Calculated properties

DFT-r2SCAN gives a neutral Se vacancy in SiSe2 (space group I-42d) a neutral vacancy formation energy E_f for the highest-electronegativity element of 2.24 eV and a change in net magnetic moment per vacancy of 0.00 μB.